## clean (111) surface of iridium, band of the antisymmetric deformation of CH3 bonded to N (mixed with the umbrella of CH3 bonded to N; the higher in wavenumber of 2 such; 16 modes per cell) at the reacting site after the step Hf(NMe2)4 → Hf(NMe2)3* + NMe2*, computational cell 1.0 nm² in area
r2SCAN+rVV10 results
remark: such values missed their lab check in r2SCAN+rVV10; the product may have lower forms
harmonic wavenumber of the band's lowest mode: 1413 cm-1
harmonic wavenumber of the band's highest mode: 1501 cm-1

## α-cristobalite SiO$_2$(101) surface with 4.9 single silanol groups per nm², band of the Si-O stretch of OH bonded to Si (mixed with the bend of OH bonded to Si; motion of the slab's own bonds; 5 modes per cell) at the reacting site before the step O-H* + Hf(MeCp)2Me(OMe) → O-Hf(MeCp)2(OMe)* + CH4, computational cell 1.6 nm² in area
r2SCAN+rVV10 results
remark: such values missed their lab check in r2SCAN+rVV10
harmonic wavenumber of the band's lowest mode: 891 cm-1
harmonic wavenumber of the band's highest mode: 957 cm-1

## θ_O = 0.5 ML on W(110), threefold hollow sites, (2×1), band of the umbrella of CH3 bonded to N (mixed with the antisymmetric deformation of CH3 bonded to N; 2 modes per cell) at the reacting site after the step SiMe3(NMe2) → SiMe3* + NMe2*, computational cell 1.1 nm² in area
r2SCAN+rVV10 results
remark: such values missed their lab check in r2SCAN+rVV10; the product may have lower forms
harmonic wavenumber of the band's lowest mode: 1390 cm-1
harmonic wavenumber of the band's highest mode: 1410 cm-1

## (10$\bar{1}$0) face of GaN whose topmost Ga atoms each carry one NH$_2$ and whose topmost N atoms each carry one H, band of the rock of NH2 bonded to Ga (4 modes per cell) at the reacting site before the step N-H* + HfCl4 → N-HfCl3* + HCl, computational cell 1.0 nm² in area
r2SCAN+rVV10 results
harmonic wavenumber of the band's lowest mode: 846 cm-1
harmonic wavenumber of the band's highest mode: 857 cm-1

## bare Ag(111), band of the antisymmetric deformation of CH3 bonded to N (mixed with the antisymmetric deformation of CH3 bonded to Si; the lower in wavenumber of 2 such; 2 modes per cell) at the reacting site after the step SiMe3(NMe2) → SiMe3* + NMe2*, 1.2 nm² cell
r2SCAN+rVV10 results
remark: such values missed their lab check in r2SCAN+rVV10; the product may have lower forms
harmonic wavenumber of the band's lowest mode: 1415 cm-1
harmonic wavenumber of the band's highest mode: 1428 cm-1

## bare Mo(110), band of the antisymmetric C-H stretch of CH3 bonded to N (2 modes per cell) at the reacting site after the step SiMe3(NMe2) → SiMe3* + NMe2*, 1.1 nm² cell
r2SCAN+rVV10 results
remark: such values missed their lab check in r2SCAN+rVV10; the product may have lower forms
harmonic wavenumber of the band's lowest mode: 3004 cm-1
harmonic wavenumber of the band's highest mode: 3009 cm-1

## Si(100)-(2×1), with one H on each dimer atom, band of the antisymmetric deformation of CH3 bonded to C (mixed with the scissor of CH2 bonded to C and N; 15 modes per cell) at the reacting site after the step Si-H* + Hf(NEt2)4 → Si-Hf(NEt2)3* + HNEt2, 1.2 nm² cell
r2SCAN+rVV10 results
remark: the product may have lower forms
harmonic wavenumber of the band's lowest mode: 1446 cm-1
harmonic wavenumber of the band's highest mode: 1496 cm-1
harmonic wavenumber (as seen by a field normal to the surface): 1477 cm-1
harmonic wavenumber (as seen by a field parallel to the surface): 1467 cm-1